Pt2RhAl3 (P4/mmm) by PBEsol => mean atomic volume 13.9 Å³ per atom